1. Pb$_2$CuP$_2$O$_8$ (P-1): r2SCAN+U elastic shear modulus 18 GPa, E 48 GPa
2. Ru$_2$FeTa$_3$ (Cmmm): r²SCAN elastic shear modulus 87 GPa, E 234 GPa
3. Mo$_2$Y$_5$O$_{12}$ (C2/m): r²SCAN elastic shear modulus 78 GPa, E 203 GPa
4. Ga$_2$PbO$_4$ (Ama2): r2SCAN+rVV10 elastic shear modulus 35 GPa, E 90 GPa
5. NaMoN2 (Pbca): r²SCAN elastic shear modulus 23 GPa, E 62 GPa
6. Pd$_5$Ba (P6/mmm): r²SCAN elastic shear modulus 42 GPa, E 112 GPa
7. Mn$_2$RaAs$_2$ (I4/mmm): r²SCAN elastic shear modulus 31 GPa, E 77 GPa
8. TaAgS$_2$ (P6$_3$/mmc): r2SCAN+rVV10 elastic shear modulus 37 GPa, E 99 GPa
9. CrTi2Se4 (C2/m): r²SCAN elastic shear modulus 41 GPa, E 102 GPa
10. Ba3Ga3NbSi2O14 (P321): r²SCAN elastic shear modulus 48 GPa, E 124 GPa
11. Sc$_3$AsS$_2$ (P-3m1): r²SCAN elastic shear modulus 62 GPa, E 154 GPa
12. BaCu2O2 (I41/amd): r2SCAN+rVV10 elastic shear modulus 23 GPa, E 64 GPa